DFT results

[PET-OMAD-S (machine-learned potential)] Au3Ba2Se2Te2 (I4/mmm): V/N = 30.1 Å³/atom
[DFT (PBEsol)] PtSi4 (Ccce), at 2.5 GPa: density of states N(E) averaged over approximately EF ± 0.2 eV = 0.109 states/eV per atom
[DFT (PBEsol)] D022 vanadium trialuminide (I4/mmm), +2.4% shear strain between [100] and [001]: reflectivity at 589 nm = 54.32 %, n(589 nm) = 5.059, extinction coefficient at 589 nm = 2.755, n(193 nm) = 0.816, extinction coefficient at 193 nm = 3.072
[rev-vdW-DF2] rocksalt cadmium oxide: density of states N(E) averaged over approximately EF ± 0.4 eV = 0.327 states/eV per atom, VRH shear modulus G = 48.30 GPa, Young's modulus (Voigt–Reuss–Hill average) = 129.6 GPa, longitudinal acoustic velocity (polycrystalline average) = 5.013 km s⁻¹, aggregate shear-wave velocity VS = 2.458 km s⁻¹, Debye temperature (elastic) = 346.6 K; vs observed: Debye temperature = 255 K (NaCl type, 298 K, diffraction, X-ray Debye-Waller factors)